Relaxed structures from a DFT study of a Ga vacancy near the interface of Al2O3 on In0.5Ga0.5As(110)

They can include metastable forms and reference structures, such as a clean host or a free molecule. Learned potentials proposed many of the starting structures, and made any amorphous part.

A periodic cell (Al60As54Ga29H4In24O90, net moment 1 μB), relaxed in r2SCAN:
261
Lattice="11.849 0 0 0 12.4576 0 0.4713 -0.3127 30.4117" pbc="T T T"
As 1.627 4.132 0.151
As 1.596 8.238 0.199
As 7.345 8.274 0.186
As 1.606 12.437 0.319
As 7.8 4.157 0.43
Ga 3.067 6.2 0.498
Ga 9.058 1.915 0.642
Ga 8.886 6.466 0.658
Ga 8.93 10.04 0.721
Ga 2.698 10.301 0.844
As 7.713 12.291 0.789
Ga 2.728 2.098 0.874
H 8.515 12.305 2.074
In 0.198 4.14 2.364
In 6.095 4.178 2.502
In 0.252 8.227 2.458
In 6.041 8.22 2.478
In 0.143 12.368 2.509
As 10.46 2.041 2.64
As 4.429 2.128 2.63
As 4.409 6.176 2.595
As 10.411 6.21 2.574
As 4.38 10.263 2.626
As 10.422 10.25 2.654
In 5.819 12.408 2.682
As 1.664 4.131 4.59
As 7.63 4.116 4.641
As 7.601 8.25 4.613
As 1.7 12.408 4.642
As 7.577 -0.048 4.659
Ga 8.972 2.03 4.663
Ga 3.035 2.067 4.706
Ga 3.102 6.167 4.679
Ga 9.005 6.196 4.654
As 1.709 8.227 4.65
Ga 3.042 10.314 4.713
Ga 8.967 10.32 4.67
In 11.934 -0.039 6.712
As 10.323 2.03 6.748
In 6.038 4.107 6.75
In 11.924 4.111 6.684
In 6.034 8.244 6.733
In 11.925 8.251 6.708
As 4.431 10.323 6.747
As 10.332 10.338 6.732
In 6.005 -0.036 6.755
As 4.41 2.046 6.771
As 4.429 6.172 6.757
As 10.323 6.181 6.752
As 1.684 -0.041 8.793
As 7.604 -0.044 8.82
Ga 8.963 2.035 8.842
Ga 3.016 2.063 8.832
As 1.651 4.126 8.791
Ga 3.039 6.194 8.801
As 1.653 8.258 8.809
As 7.613 8.25 8.842
Ga 3.035 10.32 8.788
Ga 8.969 10.336 8.804
As 7.594 4.109 8.875
Ga 8.979 6.177 8.852
In 5.922 -0.019 10.831
As 4.411 10.297 10.83
In 11.948 -0.043 10.88
As 10.334 2.033 10.923
As 4.375 2.068 10.917
In 11.943 4.095 10.909
As 4.368 6.204 10.882
As 10.333 6.171 10.943
In 6.023 8.236 10.948
In 11.933 8.255 10.924
As 10.333 10.339 10.865
In 5.992 4.135 10.981
Ga 8.857 10.429 12.84
As 1.787 -0.106 12.908
As 7.532 0.05 12.872
Ga 2.987 6.195 12.935
Ga 3.08 10.225 12.9
Ga 8.94 2.08 12.991
As 1.711 4.074 12.982
Ga 8.96 6.212 13.028
Ga 3.113 2.002 13.064
As 7.568 4.147 13.111
As 1.537 8.274 13.097
As 7.591 8.278 13.066
In 11.885 -0.054 14.805
As 4.37 6.164 14.944
As 4.536 10.235 14.892
As 10.469 2.097 14.995
As 9.997 10.592 14.994
In 12.017 4.208 15.084
As 10.295 6.204 15.139
In 6.19 12.263 15.114
As 4.495 1.924 15.208
In 5.987 4.061 15.268
In 6.109 8.135 15.284
In 11.667 8.465 15.26
As 8.518 11.824 16.539
Ga 2.645 6.495 16.662
Ga 2.997 10.393 16.757
As 1.551 -0.039 16.935
Ga 2.793 2.058 17.032
As 7.992 3.382 17.148
Ga 8.924 5.723 17.166
As 1.418 8.532 17.229
As 1.546 4.32 17.303
Ga 9.913 1.726 17.421
As 6.857 6.961 17.519
H 3.998 10.569 17.968
O 10.543 9.963 18.228
O 3.514 6.654 18.357
O 11.081 2.843 18.495
H 7.37 3.578 18.535
O 3.412 1.459 18.888
O 9.986 5.463 18.905
O 10.457 0.55 18.978
O 4.997 4.053 19.118
Al 11.017 11.357 19.092
Al 11.45 4.487 19.174
Al 2.129 0.151 19.305
Al 3.819 5.286 19.388
Al 7.088 8.385 19.532
O 5.163 9.047 19.529
Al 9.793 9.126 19.539
O 8.045 9.872 19.487
Al 3.89 7.849 19.592
O 8.845 7.688 19.849
O 0.798 11.259 19.762
O 6.283 11.62 19.922
Al 11.244 1.848 20.013
Al 4.05 2.684 19.988
O 2.794 4.082 20.228
Al 4.884 10.638 20.248
O 3.212 11.292 20.229
O 1.152 1.377 20.299
Al 9.018 6.055 20.266
O 5.959 2.28 20.396
Al 6.286 4.001 20.352
O 0.711 5.685 20.4
O 2.325 8.375 20.367
O 4.535 6.489 20.523
Al 1.883 10.121 20.515
O 7.389 5.37 20.569
O 11.325 8.55 20.637
O 10.049 10.759 20.686
Al 8.148 11.142 20.66
Al 6.346 0.661 20.753
O 10.976 3.595 20.785
Al 0.81 7.404 20.879
O 8.085 0.49 21.044
O 6.725 7.931 21.329
Al 1.687 4.605 21.5
Al 5.974 6.303 21.573
O 10.694 1.158 21.667
O 3.586 2.136 21.674
Al 1.901 1.783 21.825
O 5.462 4.47 21.885
O 9.842 5.929 21.882
Al 11.162 9.948 21.901
O 5.011 10.196 22.032
O 5.279 0.392 22.063
O 1.188 9.979 22.134
Al 9.028 1.373 22.198
Al 10.205 4.195 22.26
O 7.769 10.463 22.305
O 1.176 3.197 22.546
Al 6.466 9.235 22.474
O 8.756 3.108 22.593
O 2.654 5.437 22.705
O 0.593 7.062 22.693
Al 11.495 0.403 23.048
O 1.442 0.489 22.97
Al 4.854 1.958 22.991
Al 10.652 7.156 22.984
O 10.43 8.878 23.136
O 5.239 6.575 23.151
Al 4.782 11.578 23.207
Al 4.359 5.012 23.31
O 11.027 11.232 23.251
O 8.935 0.417 23.686
O 11.136 4.371 23.734
Al 1.978 9.654 23.678
O 2.912 8.172 23.792
O 6.467 1.942 23.887
Al 1.988 6.613 23.901
Al 7.975 11.344 23.871
O 4.296 3.406 24.04
O 4.113 0.711 24.14
Al 7.609 3.278 24.097
O 6.152 8.741 24.123
O 3.244 10.861 24.111
O 6.284 11.656 24.164
Al 0.474 2.982 24.312
O 11.191 1.539 24.359
Al 4.551 7.643 24.363
Al 2.374 0.565 24.49
O 6.946 4.74 24.634
O 10.163 6.728 24.617
Al 10.732 10.025 24.551
O 3.624 6.026 24.893
O 0.714 9.674 24.881
O 8.869 10.249 24.912
O 2.082 2.231 24.973
Al 9.498 1.251 25.219
Al 6.013 0.626 25.268
O 8.836 2.904 25.334
Al 11.255 5.339 25.261
O 0.934 6.393 25.383
Al 3.715 2.796 25.58
Al 6.579 8.525 25.842
O 12.107 3.839 25.866
Al 3.354 11.008 25.942
O 2.081 -0.219 26.03
O 7.736 0.467 25.96
O 7.547 7.022 26.033
Al 9.298 7.045 26.142
O 4.845 8.188 26.081
O 5.026 1.791 26.329
Al 6.875 5.318 26.26
O 10.786 10.327 26.325
O 4.956 11.481 26.287
Al 3.805 5.616 26.625
O 3.012 3.995 26.74
Al 0.666 9.949 26.736
Al 9.001 10.108 26.748
O 10.213 5.655 26.755
O 2.539 9.702 26.799
O 10.103 1.412 26.869
O 7.154 9.826 26.886
Al 9.003 3.048 27.137
O 5.399 5.449 27.06
Al 1.204 6.825 27.13
Al 1.341 3.673 27.261
O 9.468 8.383 27.275
O 2.924 6.968 27.421
O 7.753 4.313 27.461
Al 3.768 8.565 27.48
O 12.163 8.283 27.567
Al 7.94 0.343 27.723
Al 5.782 10.734 27.671
Al 1.776 0.313 27.802
O 0.961 1.97 27.812
O 0.758 5.283 27.947
O 0.508 11.455 27.943
O 9.096 11.463 27.962
Al 4.973 1.211 28.079
Al 11.1 1.853 28.235
O 6.3 -0.123 28.291
O 3.405 0.548 28.255
O 8.058 1.996 28.267
O 10.42 3.507 28.306
Al 10.869 5.213 28.346
O 4.761 9.579 28.451
Al 10.681 8.258 28.614
Al 6.962 3.33 28.831
Al 10.738 11.481 28.783
O 5.44 2.582 29.007
O 10.512 6.61 29.348
O 10.703 0.709 29.5
O 10.592 9.814 29.494
H 4.613 5.896 29.766

A periodic cell (Al60As54Ga29H4In24O90, net moment 1 μB), relaxed in r2SCAN:
261
Lattice="11.849 0 0 0 12.4576 0 0.4713 -0.3127 30.4117" pbc="T T T"
As 1.66 4.137 0.137
As 1.631 8.25 0.188
As 7.362 8.269 0.183
As 1.639 12.448 0.307
As 7.816 4.147 0.42
Ga 3.097 6.208 0.486
Ga 9.071 1.904 0.647
Ga 8.898 6.458 0.659
Ga 8.943 10.031 0.728
Ga 2.738 10.313 0.826
As 7.728 12.285 0.804
Ga 2.769 2.108 0.86
H 8.538 12.297 2.084
In 0.229 4.144 2.351
In 0.281 8.237 2.445
In 6.123 4.185 2.494
In 6.064 8.229 2.475
In 0.176 12.375 2.497
As 10.49 2.046 2.631
As 4.461 2.137 2.623
As 4.436 6.184 2.583
As 10.442 6.216 2.559
As 4.41 10.276 2.62
As 10.451 10.259 2.645
In 5.85 12.418 2.709
As 1.733 -0.035 4.63
As 1.694 4.143 4.578
As 7.675 4.131 4.615
Ga 9.047 6.212 4.645
As 1.742 8.244 4.636
As 7.64 8.264 4.597
As 7.611 -0.033 4.684
Ga 9.012 2.041 4.662
Ga 3.068 2.08 4.696
Ga 3.128 6.179 4.665
Ga 3.075 10.332 4.708
Ga 9.004 10.336 4.668
In 0.129 -0.021 6.706
As 10.367 2.046 6.744
In 0.118 4.127 6.68
In 6.076 4.128 6.707
As 4.464 6.19 6.734
As 10.374 6.205 6.739
In 0.12 8.282 6.701
In 6.063 8.265 6.705
As 4.471 10.35 6.743
As 10.368 10.363 6.725
In 6.051 -0.014 6.798
As 4.451 2.064 6.754
As 1.725 -0.019 8.789
Ga 3.072 2.07 8.821
Ga 9.017 2.057 8.845
As 1.7 4.139 8.784
As 7.658 4.136 8.805
Ga 3.074 6.215 8.778
Ga 9.021 6.219 8.832
As 1.708 8.291 8.794
As 7.653 8.284 8.798
Ga 3.091 10.357 8.797
Ga 9.007 10.37 8.8
As 7.641 -0.01 8.877
As 4.436 6.225 10.835
As 4.486 10.354 10.839
In 11.978 -0.026 10.871
As 4.426 2.068 10.906
As 10.373 2.059 10.934
In 6.036 4.14 10.868
In 11.956 4.141 10.877
As 10.382 6.23 10.925
In 6.073 8.273 10.898
In 11.986 8.325 10.908
As 10.354 10.376 10.857
In 6.039 0.008 10.972
As 1.749 -0.065 12.938
As 1.727 4.161 12.942
Ga 3.021 6.28 12.85
Ga 3.177 10.364 12.92
Ga 3.041 2.052 12.973
Ga 8.993 2.06 13.027
As 7.62 4.144 12.969
Ga 9.001 6.205 13.011
As 7.678 8.291 12.981
As 1.668 8.355 13.035
Ga 9.07 10.397 12.98
As 7.638 0.015 13.057
In 11.813 12.228 14.848
In 5.828 4.189 14.892
As 4.335 6.309 14.917
As 4.676 10.514 14.935
As 10.521 2.036 15.035
In 6.062 8.3 15.044
As 4.342 2.086 15.1
In 12.058 4.137 15.066
As 10.428 6.204 15.086
In 11.795 8.54 15.124
As 10.01 10.407 15.186
In 6.255 0.245 15.306
Ga 2.635 6.507 16.688
Ga 3.102 10.41 16.776
As 1.602 -0.053 16.924
As 7.524 3.743 16.896
Ga 2.77 2.07 17.037
Ga 9.063 5.733 17.068
As 1.484 8.566 17.196
As 1.525 4.315 17.335
As 7.165 7.337 17.296
Ga 9.924 1.604 17.416
As 7.484 1.367 17.574
H 6.661 4.263 18.005
H 4.085 10.598 18.013
O 3.615 6.601 18.329
O 10.549 9.85 18.261
O 10.951 2.8 18.501
O 10.538 0.442 18.918
O 3.418 1.435 18.905
O 9.953 5.414 18.86
Al 11.037 11.25 19.091
O 4.987 4.017 19.195
Al 11.419 4.432 19.163
Al 2.128 0.11 19.294
Al 3.793 5.248 19.414
O 5.176 8.985 19.546
O 8.045 9.826 19.527
Al 3.869 7.814 19.582
Al 7.054 8.373 19.593
Al 9.771 9.059 19.569
O 8.789 7.615 19.802
O 0.81 11.199 19.759
O 6.29 11.552 19.943
Al 11.219 1.777 19.992
Al 4.021 2.646 20.027
Al 8.993 5.992 20.247
O 3.211 11.247 20.249
O 1.132 1.338 20.286
O 2.772 4.051 20.256
Al 4.878 10.595 20.255
O 0.692 5.653 20.413
O 2.305 8.325 20.368
Al 6.245 3.98 20.459
O 7.357 5.336 20.532
O 4.509 6.467 20.541
Al 1.887 10.079 20.53
O 5.924 2.283 20.561
Al 6.338 0.631 20.709
O 11.267 8.47 20.681
O 10.048 10.715 20.7
Al 8.141 11.109 20.687
O 10.966 3.56 20.777
Al 0.788 7.364 20.902
O 8.069 0.45 21.055
O 6.724 7.897 21.369
Al 1.659 4.575 21.523
Al 5.93 6.297 21.614
O 10.665 1.118 21.652
O 3.546 2.094 21.694
Al 1.863 1.743 21.823
O 9.819 5.891 21.863
Al 11.14 9.905 21.923
O 5.261 0.337 22.034
O 5.457 4.5 21.954
O 4.997 10.142 22.041
O 1.167 9.923 22.138
Al 9.001 1.347 22.2
Al 10.196 4.159 22.255
O 7.765 10.423 22.33
O 1.144 3.159 22.547
Al 6.453 9.209 22.514
O 8.737 3.085 22.59
O 2.629 5.403 22.732
O 0.57 7.024 22.71
O 1.413 0.449 22.968
Al 11.464 0.37 23.046
Al 4.851 1.911 22.968
Al 10.626 7.122 22.982
O 5.194 6.584 23.182
O 10.408 8.844 23.164
Al 4.767 11.545 23.195
O 11.01 11.197 23.262
Al 4.336 5.001 23.365
O 8.926 0.389 23.688
O 11.12 4.343 23.732
Al 1.953 9.628 23.692
O 2.88 8.146 23.824
O 6.457 1.907 23.877
Al 1.961 6.585 23.92
Al 7.961 11.322 23.889
O 4.286 3.37 24.038
O 4.105 0.676 24.131
Al 7.586 3.252 24.1
O 3.221 10.836 24.112
O 6.132 8.725 24.16
O 6.267 11.627 24.159
Al 0.46 2.948 24.314
O 11.167 1.514 24.351
Al 4.518 7.636 24.403
Al 2.362 0.526 24.481
O 6.918 4.712 24.641
O 10.13 6.682 24.611
Al 10.712 10 24.572
O 3.603 5.997 24.92
O 0.692 9.653 24.895
O 8.854 10.228 24.93
O 2.068 2.195 24.963
Al 9.482 1.227 25.219
Al 5.992 0.594 25.264
O 8.817 2.878 25.333
Al 11.235 5.307 25.263
O 0.907 6.368 25.394
Al 3.7 2.76 25.575
O 12.094 3.809 25.866
Al 6.56 8.495 25.876
Al 3.341 10.981 25.948
O 2.07 -0.245 26.03
O 7.72 0.435 25.956
O 7.527 6.992 26.045
Al 9.279 7.013 26.143
O 4.825 8.165 26.117
O 5.018 1.764 26.325
Al 6.856 5.289 26.268
O 10.77 10.304 26.345
O 4.946 11.447 26.287
O 2.998 3.958 26.741
Al 3.787 5.582 26.651
Al 0.653 9.927 26.749
O 10.198 5.627 26.758
O 2.524 9.678 26.809
Al 8.983 10.082 26.764
O 10.089 1.386 26.865
O 7.139 9.799 26.911
Al 8.99 3.023 27.136
O 5.384 5.419 27.075
Al 1.184 6.798 27.14
Al 1.327 3.645 27.265
O 9.453 8.353 27.273
O 2.904 6.939 27.436
O 7.742 4.288 27.462
Al 3.741 8.543 27.515
O 12.149 8.259 27.573
Al 7.925 0.319 27.721
Al 5.763 10.714 27.683
Al 1.768 0.289 27.808
O 0.95 1.944 27.812
O 0.742 5.253 27.949
O 0.501 11.433 27.948
O 9.08 11.443 27.97
Al 4.967 1.195 28.077
O 3.401 0.529 28.238
Al 11.089 1.826 28.23
O 6.285 -0.142 28.292
O 8.044 1.972 28.263
O 10.409 3.479 28.302
Al 10.854 5.185 28.348
O 4.739 9.569 28.473
Al 10.664 8.236 28.614
Al 6.957 3.309 28.838
Al 10.727 11.459 28.78
O 5.433 2.563 29.011
O 10.51 6.587 29.346
O 10.7 0.686 29.497
O 10.587 9.793 29.488
H 4.642 5.905 29.753

A periodic cell (Al60As54Ga29H4In24O90, net moment 1 μB), relaxed in r2SCAN:
261
Lattice="11.849 0 0 0 12.4576 0 0.4713 -0.3127 30.4117" pbc="T T T"
As 1.575 4.053 0.167
As 1.567 8.163 0.211
As 7.346 8.238 0.163
As 7.82 4.118 0.418
As 1.545 12.332 0.354
Ga 3.025 6.112 0.499
Ga 9.076 1.882 0.625
Ga 8.889 6.441 0.657
Ga 8.913 10.034 0.699
As 7.706 12.268 0.784
Ga 2.652 1.996 0.883
Ga 2.666 10.221 0.877
H 8.482 12.279 2.085
In 0.16 4.059 2.383
In 6.02 8.135 2.447
In 6.069 4.084 2.466
In 0.218 8.153 2.462
In 0.101 12.278 2.541
As 4.389 2.041 2.613
As 4.386 6.087 2.581
As 10.383 6.136 2.584
As 4.359 10.172 2.64
As 10.428 1.96 2.658
As 10.379 10.168 2.656
In 5.786 12.326 2.667
As 1.63 4.023 4.599
As 7.582 4.003 4.624
Ga 8.957 6.085 4.647
As 1.679 8.121 4.646
As 7.553 8.136 4.6
Ga 8.924 1.919 4.667
Ga 3.002 1.958 4.701
Ga 3.069 6.057 4.668
Ga 3.01 10.208 4.727
Ga 8.914 10.209 4.66
As 1.667 12.301 4.658
As 7.526 12.299 4.66
In 5.985 3.971 6.729
In 11.876 3.974 6.684
As 10.276 6.046 6.741
In 5.976 8.11 6.71
In 11.877 8.119 6.687
As 10.283 10.205 6.715
In 11.884 12.286 6.712
As 4.358 1.911 6.776
As 10.272 1.895 6.756
As 4.377 6.036 6.755
As 4.381 10.194 6.773
In 5.957 12.29 6.761
Ga 2.952 1.9 8.835
As 1.582 3.962 8.805
Ga 2.971 6.028 8.794
Ga 8.916 6.017 8.829
As 1.598 8.099 8.79
As 7.558 8.097 8.808
Ga 2.975 10.168 8.815
Ga 8.914 10.182 8.778
As 1.619 12.26 8.801
As 7.548 12.257 8.832
Ga 8.907 1.878 8.851
As 7.536 3.947 8.854
As 10.267 10.162 10.838
As 4.301 1.866 10.923
In 5.915 3.926 10.941
In 11.873 3.913 10.93
As 4.322 6.014 10.859
As 10.248 5.983 10.926
In 5.949 8.066 10.891
In 11.851 8.063 10.879
As 4.34 10.13 10.868
In 11.868 12.244 10.875
In 5.878 12.256 10.86
As 10.251 1.853 10.958
Ga 8.775 10.235 12.794
Ga 2.968 5.986 12.922
Ga 2.98 10.045 12.932
As 1.688 12.166 12.914
Ga 8.825 1.851 13.018
As 1.673 3.874 12.993
Ga 8.825 5.999 12.976
As 1.507 8.048 13.013
As 7.488 8.091 13.006
As 7.407 12.282 12.958
Ga 3.062 1.791 13.09
As 7.46 3.92 13.083
In 11.791 12.158 14.822
As 9.95 10.288 14.918
As 10.415 1.871 15.029
As 4.329 5.925 14.978
As 10.201 5.938 15.021
In 11.543 8.167 15.006
As 4.295 10.031 15.012
In 11.974 4.005 15.093
As 4.445 1.614 15.245
In 5.907 3.784 15.244
In 5.938 7.975 15.165
In 6.219 11.86 15.315
Ga 2.578 6.341 16.645
As 8.321 10.796 16.706
Ga 2.626 9.867 16.8
As 1.53 12.182 16.986
Ga 2.781 2.006 17.053
Ga 8.92 5.892 17.148
As 7.943 3.567 17.162
As 0.993 8.102 17.177
As 1.506 4.202 17.322
As 7.507 7.923 17.263
Ga 9.904 1.909 17.432
O 3.575 6.743 18.239
H 3.454 9.557 18.195
O 10.645 10.072 18.3
O 10.986 2.986 18.534
H 7.344 3.594 18.56
Al 11.43 11.557 18.556
O 10.543 0.618 18.842
O 3.424 1.561 18.886
O 9.991 5.633 18.914
O 5.073 4.21 19.081
Al 11.418 4.61 19.229
Al 2.21 0.217 19.359
Al 3.915 5.468 19.379
Al 3.924 8.093 19.364
O 5.311 9.212 19.513
O 5.935 12.015 19.52
Al 7.149 8.69 19.643
Al 9.92 9.389 19.698
O 8.032 10.204 19.769
O 0.847 11.366 19.801
Al 4.123 2.825 19.942
O 8.896 7.949 19.873
Al 11.245 1.91 19.986
O 2.886 4.244 20.191
Al 4.956 10.808 20.203
O 3.249 11.355 20.213
O 1.173 1.485 20.265
Al 6.343 4.18 20.347
Al 9.041 6.293 20.261
O 2.343 8.464 20.297
O 6.035 2.454 20.43
O 0.735 5.77 20.387
O 4.615 6.747 20.403
O 7.41 5.591 20.505
Al 1.921 10.197 20.523
Al 6.357 0.766 20.612
O 11.391 8.633 20.728
O 10.987 3.686 20.803
Al 0.87 7.489 20.866
O 10.163 10.789 20.934
Al 8.487 11.255 21.041
O 8.077 0.554 21.076
O 6.809 8.125 21.404
Al 1.767 4.734 21.463
Al 5.983 6.525 21.533
O 10.674 1.222 21.622
O 3.65 2.252 21.618
Al 1.967 1.908 21.77
O 5.487 4.68 21.83
O 9.87 6.074 21.871
O 5.362 0.505 22.013
Al 11.291 10.019 22.027
O 5.123 10.347 21.982
Al 9.019 1.488 22.21
Al 10.216 4.333 22.246
O 1.284 10.069 22.168
O 1.257 3.326 22.489
O 8.778 3.226 22.598
Al 6.563 9.429 22.567
O 7.865 10.652 22.578
O 2.717 5.559 22.683
O 0.655 7.143 22.695
O 1.52 0.598 22.896
Al 4.932 2.053 22.934
Al 11.573 0.493 22.962
Al 10.714 7.265 22.998
O 5.26 6.722 23.129
Al 4.807 11.703 23.134
Al 4.424 5.139 23.286
O 10.528 8.978 23.257
O 11.155 11.353 23.37
O 9.026 0.58 23.743
O 11.197 4.486 23.694
Al 2.022 9.749 23.725
O 2.952 8.274 23.838
O 6.504 2.015 23.892
Al 2.04 6.707 23.903
O 4.363 3.514 23.987
O 4.154 0.822 24.093
Al 7.634 3.346 24.11
O 3.274 10.979 24.101
O 11.344 1.689 24.25
Al 0.591 3.137 24.232
O 6.172 8.849 24.176
Al 7.954 11.602 24.201
O 6.208 11.719 24.179
Al 2.418 0.659 24.446
Al 4.597 7.753 24.378
O 6.971 4.806 24.649
O 10.19 6.786 24.613
Al 10.772 10.149 24.645
O 2.145 2.34 24.91
O 3.681 6.111 24.888
O 0.771 9.778 24.944
O 8.93 10.382 25.026
Al 9.79 1.473 25.118
Al 11.295 5.422 25.245
Al 5.899 0.66 25.281
O 8.905 2.989 25.32
O 0.979 6.47 25.384
Al 3.761 2.91 25.528
O 12.155 3.916 25.82
O 7.622 0.345 25.902
Al 6.607 8.592 25.886
Al 3.367 11.087 25.932
O 2.14 -0.094 26.011
O 7.579 7.088 26.04
Al 9.331 7.098 26.143
O 4.877 8.25 26.118
O 4.99 1.86 26.335
Al 6.906 5.39 26.272
O 4.947 11.568 26.338
O 10.835 10.349 26.437
Al 3.849 5.7 26.621
O 3.045 4.082 26.706
O 10.259 5.711 26.748
O 10.183 1.461 26.809
O 2.583 9.787 26.826
Al 0.718 9.993 26.789
Al 9.032 10.143 26.825
O 7.169 9.882 26.947
Al 9.034 3.109 27.116
O 5.435 5.512 27.077
Al 1.242 6.87 27.141
Al 1.379 3.735 27.22
O 9.491 8.409 27.306
O 2.957 7.034 27.43
O 7.794 4.375 27.457
Al 3.796 8.632 27.505
O 12.211 8.323 27.599
Al 7.912 0.36 27.653
Al 5.783 10.8 27.712
Al 1.813 0.398 27.77
O 0.991 2.04 27.775
O 0.795 5.319 27.941
O 0.563 11.539 27.944
O 9.109 11.538 27.976
Al 4.969 1.278 28.097
Al 11.135 1.905 28.218
O 8.063 2.022 28.156
O 6.297 -0.057 28.324
O 3.404 0.625 28.336
O 10.44 3.549 28.28
Al 10.904 5.253 28.338
O 4.777 9.636 28.496
Al 10.719 8.287 28.632
Al 6.999 3.362 28.802
Al 10.771 11.527 28.76
O 5.467 2.655 28.988
O 10.544 6.633 29.356
O 10.724 0.762 29.477
O 10.606 9.858 29.484
H 4.554 5.809 29.754
